Simulation summary

tetragonal O3SrTi, N on the O site (6-fold site), 1 in 24; r2SCAN; substitution energy 5.57 eV
orthorhombic AlLaO6Ru2 (Pmn21), Hf on the La site, 1 in 4; WC (remark: doubtful: it includes the strain energy of another functional's geometry); substitution energy -0.30 eV
tetragonal AgTi2 (I4/mmm), Sn on the Ti site, 1 in 18; HSE06; substitution energy -0.25 eV
chalcopyrite BCuSe2 (I-42d), Ru on the Cu site, 1 in 8; r2SCAN; substitution energy 2.57 eV
monoclinic Bi3S3SbTe3 (Cm), I on the S site (next to 3 Bi), 1 in 9; r²SCAN+D3(BJ); substitution energy 0.15 eV
HfRh4Zn2Si (P4/mmm), Ge substituting for Si, 1 in 4; r²SCAN+D3(BJ); substitution energy 0.70 eV
Nb2AlC MAX phase (P63/mmc), Bi substituting for Al, 1 in 8; HSE06; substitution energy 1.63 eV
Li2ReO3 (R-3c), V substituting for Re, 1 in 8; r2SCAN; substitution energy -4.08 eV
4Hb-TaS2 (P63/mmc), Na substituting for Ta (site 2 of 2), 1 in 12; rVV10; substitution energy 2.82 eV
D019 Co3W, Sb on the Co site, 1 in 18; r2SCAN; substitution energy 1.68 eV
trigonal PtSe2Te2Zr (P3m1), I on the Se site (next to 3 Zr), 1 in 8; HSE06+D3(BJ); substitution energy 0.46 eV
MnHfAs2 (P-3m1), Si substituting for As (next to 3 Hf and 3 Mn), 1 in 16; PBEsol; substitution energy 0.71 eV
monoclinic InS3Sc (Cc), Cl on the S site (next to 2 In and 1 Sc), 1 in 18; rVV10; substitution energy 0.15 eV
tetragonal BiCu3Se4 (I-42m), W on the Bi site, 1 in 4; r2SCAN; substitution energy 0.42 eV
FeSi-type GeRu, Ti on the Ru site, 1 in 16; r2SCAN; substitution energy -0.68 eV
NbMoGe4 (C2/m), Re substituting for Mo, 1 in 6; vdW-DF3-opt1 (remark: doubtful: it includes the strain energy of another functional's geometry); substitution energy 0.60 eV